First-principles data

## ordered FeGe0.5Si0.5 [No. 123], (110) surface, 9.9 Å thin film
DFT-r2SCAN results
electron work function: 4.79 eV

## Ta2 W1 [No. 164], (10-11) surface, 9.2 Å thin film
DFT-PBEsol results
electron work function: 3.54 eV

## Ca1 Ga1 Ir2 Si1 [No. 129], (100) surface, 6.2 Å thin film
DFT-PBEsol results
electron work function: 4.32 eV

## Nb1 Pd1 Ti1 Zn1 [No. 99], (110) surface, 4.0 Å thin film
DFT-PBEsol results
electron work function: 4.09 eV

## Co3 Mo1 W2 [No. 25], (110) surface, 8.5 Å thin film
DFT (LDA) results
electron work function: 5.16 eV

## Ru1 V3 [No. 225], (110) surface, 4.2 Å thin film
DFT-r2SCAN results
electron work function: 4.58 eV

## Ba1 Ga2 Ni1 [No. 166], (11-20) surface, 4.1 Å thin film
DFT-PBEsol results
electron work function: 3.24 eV

## Sc3Ga2N5, (001) film, about 8 Å thick ({110} on the underlying cubic axes), with Sb for the outermost N
DFT-HSE06 results
remark: doubtful: this k-mesh is coarse for a metal
electron work function: 4.70 eV

## AuCu3-type YbSn3, (111) surface, 10.7 Å thin film
DFT-HSE06 results
electron work function: 3.82 eV

## Zr3Se, (110) film, about 8 Å thick, with Sn for the outermost Zr
DFT-r2SCAN results
electron work function: 4.29 eV

## Rh3 Sn4, film with its surfaces parallel to the (100) planes, approximately 12 Å thick
rVV10 results
electron work function: 4.48 eV

## Hf1 Nb2 Si2 [No. 127], (101) surface, 10.8 Å thin film
WC results
electron work function: 3.52 eV

## Cu1 Sr2 [No. 140], (100) surface, 11.4 Å thin film
DFT-r2SCAN results
remark: doubtful: the cells may differ in a second way, such as a distortion that only some of them made, so their differences needn't come from the stated change
electron work function: 2.45 eV

## MgAgSn [I4/mmm], (110) surface, 4.5 Å film
r²SCAN+SOC results
remark: doubtful
electron work function: 3.99 eV

## CaPtGe [P21/c], (001) surface, 13.9 Å film
r²SCAN+SOC results
electron work function: 3.82 eV

## C3 Hf1 Zr2, film with its surfaces parallel to the (10-10) planes, thickness ≈ 11 Å, indexed as {211} in the underlying cubic cell, B substituted for the outermost C
DFT-PBEsol results
electron work function: 3.92 eV

## Ta5 Ti1 [No. 11], (001) surface, 16.0 Å thin film
DFT-r2SCAN results
electron work function: 3.88 eV

## N1 Y5 [No. 166], (11-20) surface, 3.5 Å thin film
DFT-r2SCAN results
electron work function: 2.85 eV

## Ag3 Pd4, film with its surfaces parallel to the (101) planes, thickness ≈ 8 Å, indexed as {771} in the underlying cubic cell, Zn substituted for the outermost Ag
DFT-PBEsol results
electron work function: 4.64 eV

## Ag1 Au2 Cu1 Sn2 [No. 71], (001) surface, 13.5 Å thin film
DFT (LDA) results
electron work function: 4.77 eV

## Cr1 Mo2 N4 Ru1 [No. 156], (11-20) surface, 7.0 Å thin film
DFT (LDA) results
electron work function: 4.54 eV

## Ga1 Ti3 [No. 221], (111) surface, 11.5 Å thin film
r²SCAN+SOC results
electron work function: 4.28 eV

## Pd3Ag [Pm-3m], (111) surface, 11.3 Å film
rVV10 results
electron work function: 5.36 eV

## As1 S1 Sc1 [No. 129], (100) surface, 5.5 Å thin film
DFT-r2SCAN results
electron work function: 5.00 eV